the reaction CH3CH(CH3)OH* → CH3CH(CH2)OH* + H* on Ru(0001) precovered with 0.6 cymene per nm², 1.59 nm² cell, cymene: p-cymene / rev-vdW-DF2 (remark: this method missed its lab check on clean surfaces' barriers; any barrier to entering the layer is left out) / E_TS relative to the gas-phase reactant -0.16 eV
reaction Mo(PhEt)2* → Mo(cyclo[C(CHCH3)CHCHCHCHCH])(PhEt)* + H* on Mo(321) precovered with 0.6 PhEt per nm², 1.67 nm² cell, PhEt: ethylbenzene / rev-vdW-DF2 (remark: this method missed its lab check on clean surfaces' barriers; any barrier to entering the layer is left out) / E_TS relative to the gas-phase reactant -5.00 eV
loss of one Cl atom from adsorbed RhCl(PF3)2 to the Rh(111) surface, leaving Rh(PF3)2* and Cl*, at an aluminum precoverage of 11.4 atoms per nm², lateral cell area: 1.57 nm² / r2SCAN+rVV10//rev-vdW-DF2 (remark: the same calculation in rev-vdW-DF2 missed its lab check on clean surfaces' barriers; the surface itself rearranges; counts from the reactant's rearranged layer; the top may be too high, as its layer is in a higher form than the reactant's; the search may have missed a lower arrangement of the layer; the slab's lower magnetic state isn't used) / E_TS relative to the gas-phase reactant -4.74 eV